- Sc₇MoN₈ (space group Fmmm, #69), close pair: HSE06 (remark: doubtful: it includes the strain energy of another functional's geometry) E_int of the pair (< 0 for attraction) -1.467 eV
- Cr₇Co (space group P4/mmm, #123), middle pair: mBEEF (remark: doubtful: it includes the strain energy of another functional's geometry) E_int of the pair (< 0 for attraction) 4.593 eV
- Sc₂PdPt₈Bi (space group I4/mmm, #139), far pair: HISS (remark: doubtful: it includes the strain energy of another functional's geometry) E_int of the pair (< 0 for attraction) -0.056 eV
- Al₂In₁₃Ga₉Se₂₄ (space group P31m, #157), middle pair: HSE06+D3(BJ) (remark: doubtful: it includes the strain energy of another functional's geometry) E_int of the pair (< 0 for attraction) 0.150 eV
- La₃Y₆In₉Bi₂Te₁₆ (space group P1, #1), far pair: PET-OMat-S (machine-learned potential) E_int of the pair (< 0 for attraction) 0.099 eV
- Cd₇BiSe₈ (space group Cm, #8), close pair: LDA (remark: doubtful: it includes the strain energy of another functional's geometry) E_int of the pair (< 0 for attraction) -0.648 eV
- ZrV₇C₄S₄ (space group P-3m1, #164), middle pair: OFR2 (remark: doubtful: it includes the strain energy of another functional's geometry) E_int of the pair (< 0 for attraction) 0.319 eV
- Ta₈NiB₆ (space group C2/m, #12), far pair: r2SCAN+SOC (remark: doubtful: it includes the strain energy of another functional's geometry) E_int of the pair (< 0 for attraction) -0.324 eV
- Mg₄Pd₉AuP₄ (space group Cm, #8), far pair: optB88-vdW (remark: doubtful: it includes the strain energy of another functional's geometry) E_int of the pair (< 0 for attraction) 0.667 eV
- ZnTa₂SO₅ (space group Amm2, #38), close pair: SCAN+rVV10 (remark: doubtful: it includes the strain energy of another functional's geometry) E_int of the pair (< 0 for attraction) -0.850 eV
- Pd6Bi5AsSb2 (space group P1), close pair: r2SCAN (remark: doubtful: it includes the strain energy of another functional's geometry) E_int of the pair (< 0 for attraction) -0.312 eV
- Cd₆Hg₁₂Zn₃Te₁₉I₂ (space group P1, #1), far pair: r2SCAN+D4 (remark: doubtful: it includes the strain energy of another functional's geometry) E_int of the pair (< 0 for attraction) 0.053 eV
- AgPd₁₁Cu₄B₂ (space group Pm, #6), close pair: PET-MAD-S 1.6 (machine-learned potential) (remark: doubtful: the cells may differ in a second way, such as a distortion that only some of them made, so their differences needn't come from the stated change) E_int of the pair (< 0 for attraction) 0.052 eV
- TiCo₇Al₈ (space group Cmmm, #65), middle pair: SevenNet-0 (machine-learned potential) E_int of the pair (< 0 for attraction) 0.135 eV
- Ir₆Cu₆Al₁₁Ga (space group P1, #1), close pair: HSE06 (remark: doubtful: it includes the strain energy of another functional's geometry) E_int of the pair (< 0 for attraction) -0.152 eV
- In7GaGeP7 (space group P1), close pair: PET-OMat-S+D3(BJ) (machine-learned potential) E_int of the pair (< 0 for attraction) -0.226 eV